Within SevenNet-0 (machine-learned potential), the Li-Mg-La compound LiMg2La (Fm-3m, no. 225) is found to have a volume of 26.9 Å³/atom.
Within GGA-PBEsol, the Zr-Co-Ni-Ga compound Zr8CoNiGa2 (P422, no. 89) (remark: without LO-TO splitting) is found to have a highest Γ-point phonon frequency of 237 cm-1.
Within r2SCAN meta-GGA, AgLi2InF6 (silver lithium indium fluoride) (R3, no. 146) is found to have a formation energy per atom of -2.62 eV atom⁻¹.
BeHgZn2Se4 (beryllium mercury zinc selenide) (R3m, no. 160) (+3% uniaxial strain along [0001]) was studied in PET-OMat-S+D3(BJ) (machine-learned potential), where its volume equals 22.9 Å³/atom.
Within HSE06 hybrid DFT, Pt2Ge3Se5 (R-3m, no. 166) (at 3 GPa) is found to have a volume of 19.1 Å³/atom.
the Ti-Co-Al compound Ti5Co4Al (P4/mmm, no. 123) (-2% biaxial strain in the (110) plane) was studied in r2SCAN meta-GGA (remark: doubtful), where its total magnetic moment per atom equals 0.43 Bohr magnetons per atom.
Within AM05, the Ni-Co-Pb compound Ni2CoPb (F-43m, no. 216) (on the lattice of Ni2CoSn) is found to have an average DOS within approximately ±0.2 eV of the Fermi level of 1.150 states/eV per atom, a Fermi velocity averaged over the Fermi surface of 2.162 10⁵ m/s and a maximum spin magnetic moment on a single atom of 0.002 Bohr magnetons.
CaMgS2 (calcium magnesium sulfide) (Pmmn, no. 59) was studied in r2SCAN meta-GGA, where its incompressibility equals 60 GPa.
CrCo2PdN (P4/mmm) (+2.4% uniaxial strain along [001]) was studied in LAK, where its volume equals 12.4 Å³/atom.
Within r2SCAN meta-GGA, BaIrPb (P4/nmm) is found to have an average DOS within approximately ±0.2 eV of the Fermi level of 0.690 states/eV per atom.
Within rev-vdW-DF2, Be2Hg3Se4Te (Imm2, no. 44) is found to have a calculated Eg of 0.00 eV.
Within mBJ, ordered AlP0.5As0.5 (Pmn2_1, no. 31) (-2.4% uniaxial strain along [010]) is found to have a conduction-band effective mass of 0.36 m₀.